Task: estimate the GGA-PBEsol result for La-doped zinc-blende GaN (8.33% of cations replaced) (zero external stress, random alloy modelled by one Ga₄₄La₄N₄₈ SQS) (remark: not checked against measurements; sensitive to the k-mesh or electronic state).
Answer: energy referenced to the wurtzite polymorph 16.0 meV per formula unit

Q: What does r2SCAN+rVV10 give for the reaction Si-CH3 + CH3OH → Si-OCH3 + CH4 of one molecule with one Si-CH3 bond in Si₂₇C₁₈O₄₅H₅₄ supercell representing low-k OSG (SiCOH) with 2 terminal methyls per 3 Si (at one 1.84 Å bond picked for a low transition state and for a low product, with the attacked Si bonded to 3 O and 1 C, and the leaving C to 3 H and 1 Si at angles of 109°, 112° and 112° to the bond, before the molecule comes) (remark: the glass is a bond-switching model)?
A: The net Bader charge of the silicon atom under attack is 3.16 e and the Bader charge on the leaving C atom is -0.72 e.

Q: What does HSE06-D3(BJ)//r2SCAN+rVV10 give for the reaction C2H4(g) → C2H4* (addition to dangling bonds; one C atom bonds to each site) at two neighbouring top atoms (bare Si and bare Si) on otherwise H-covered 4H-SiC(0001) (0.98 nm² supercell) (remark: not checked against measurements; its electronic state is in doubt)?
A: The reaction energy with the separated reactants as the zero of energy, to the product is -4.16 eV.

Q: What does r2SCAN+rVV10 give for the band of the Si-H stretch of SiH3 bonded to Si (the lower in wavenumber of 2 such; one mode per cell) at the reacting site after the step Si2H6(g) → Si2H5* + H* (at the two atoms of one dimer (bare Si and bare C)) on clean Si(001)-2×1 (2.4 nm² cell) (remark: the product may have lower forms)?
A: The harmonic frequency is 2077 cm^-1, the fundamental frequency in the Morse oscillator model is 1986 cm^-1 and the ν̃_harm with H replaced by ²H is 1491 cm^-1.

Task: estimate the DD-PBE0 on r2SCAN+rVV10 geometries result for anatase TiO2 ((001) film at +3% biaxial strain, space group P41212) (remark: not checked against measurements).
Answer: computed band gap 3.4 eV

Task: estimate the r2SCAN+rVV10 result for C (carbon) [P6₃/mmc] (layered graphitic form, fully relaxed shear deformation on the (0001)[2-1-10] slip system) (remark: so low a stress is rough, and there may be a later peak).
Answer: true shear stress at a shear strain of 10.9% 0.29 GPa, true shear stress at a shear strain of 11.4% 0.22 GPa, true shear stress at a shear strain of 12.2% 0.22 GPa, true shear stress at a shear strain of 14% 0.19 GPa and true shear stress at a shear strain of 17.5% 0.07 GPa

Q: What does r2SCAN+rVV10//rev-vdW-DF2 give for the reaction cyclo[CH(Si)CHCHCHCH]* → (Cp)* + Si* on Si-terminated PtSi(011) (axes b < a < c) (remark: not checked against measurements)?
A: The reaction energy with each species adsorbed separately is 0.17 eV.

Task: estimate the harmonic transition-state theory on r2SCAN+rVV10//rev-vdW-DF2 result for the elementary step CH₂NH₂* → CH₂* + NH₂* on the Ru/Si-terminated (110) surface of RuSi in the CsCl structure type (remark: the same calculation in rev-vdW-DF2 missed its lab check on barriers; the barrier may be too low, as DFT didn't follow the whole path).
Answer: decadic logarithm of the forward rate coefficient in s⁻¹ at 200 °C 0.3, decadic logarithm of the forward rate coefficient in s⁻¹ at 300 °C 2.7, decadic logarithm of the forward rate coefficient in s⁻¹ at 400 °C 4.4 and log₁₀(k_−1/s⁻¹), reverse step, per site with θ = 1 for each reacting adsorbate, T = 300 °C 3.8

Task: estimate the r2SCAN+rVV10 result for MoCl₅ adsorbed on the clean C54 TiSi₂(001) surface (coverage 0.64 per nm², reacted: split into MoCl3 (on Si and Ti) and 2 × Cl (on Ti), 2 Mo-Cl bonds opened) (remark: not checked against measurements; the thin slab distorts; the surface is metastable, as it has a lower form; other products may be lower).
Answer: reactive adsorption energy relative to the gas-phase molecule (negative = exothermic) -8.09 eV

Task: estimate the RPBE-D3//r2SCAN+rVV10 result for SiCl₄ adsorbate on OCH₃-modified α-cristobalite SiO₂(101) (OCH₃: 4.9 nm⁻²) (coverage 0.61 per nm², reacted: split into SiCl3 (on O) and CH3Cl (with CH3 from the surface, unbound), 1 Si-Cl bond opened) (remark: not checked against measurements; other products may be lower).
Answer: reactive adsorption energy relative to the gas-phase molecule (negative = exothermic) -1.09 eV

Q: What does r2SCAN+rVV10 give for a surface Rh atom (bonded to 9 Rh, and to Si of the adsorbate; 0.1 Å above the adsorbate-free surface's top heavy atom; one of 3 alike) beside reacted SiI4 (split into ISi (on Rh) and 3 × I (on Rh)) on clean Rh(111) surface (1.01 nm⁻² coverage) (remark: other products may be lower)?
A: The min. Rh-Rh bond distance is 2.62 Å, the upper end of the Rh–Rh bond-length range is 2.78 Å and the Rh–Si bond length to the adsorbate is 2.27 Å.

Task: estimate the a collision-limit estimate on ωB97M(2)//PBE0-D3(BJ) result for the gas-phase reaction BiCl2(OtBu) → BiCl2 + OtBu (remark: not checked against measurements).
Answer: log10 of the upper limit to the high-pressure-limit rate constant (s⁻¹) at 200 °C -9.8, log10 of the upper limit to the high-pressure-limit rate constant (s⁻¹) at 300 °C -4.7 and log10 of the upper limit to the high-pressure-limit rate constant (s⁻¹) at 400 °C -1.1

Q: What does CCSD(T)//ωB97X-D3(BJ) give for the gas-phase dissociative electron attachment e⁻ + InMe(NCO) → InMe + NCO⁻ (remark: not checked against measurements)?
A: The thermochemical reaction threshold ΔE(0 K) is -1.01 eV.

Q: What does B2GP-PLYP-D3(BJ)//ωB97X-D3(BJ) give for the RuO₂Br⁺ + Br + 2e⁻ channel in electron ionization of gaseous RuO₂Br₂ (remark: not checked against measurements; a ground state's spin is unsure)?
A: The thermochemical reaction threshold ΔE(0 K) is 12.25 eV.

Q: What does PBEsol + Landauer transport give for the MnP-type NiSi(010) / S (7 atoms/nm²) / MnP-type NiSi(010) stack (bottom-to-top order, close-packed directions parallel) (remark: the same calculation in r2SCAN missed its lab check on sharp joins of pure metals; an idealized interface)?
A: The areal resistance is 2.37 fΩ m², the 1 − T̄ (T̄ = mean electron transmission probability) is 57.5 % and the G/A (Landauer) is 0.2421 ×10¹⁵ S/m².

Q: What does r2SCAN-D4/SMD//B3LYP-D4 with 12 explicit outer waters give for the displacement of one H₂O from [Cu(H₂O)₆]²⁺(aq) by H₃SiO₄⁻(aq) to form [Cu(H₃SiO₄)(H₂O)₅]⁺(aq) (ligand, in any protonation state: silicate) (remark: the same calculation in ωB97M-V/SMD missed its lab check; the method's mean absolute error on like measurements is 1.9 log units)?
A: The log K for binding at 25 °C is 5.7.